Compound, Theory, Energy difference ΔE with respect to the starting configuration [eV]
"HfO2: polar orthorhombic HfO2 with 1 O, 1 Y and 2 H added, and 1 Hf removed, in charge state +1, structure 3b2c73", PBEsol, -0.38
"Cu: the Cu(100) surface with 1 Cu and 2 Si added, structure 38836c", r²SCAN, -0.94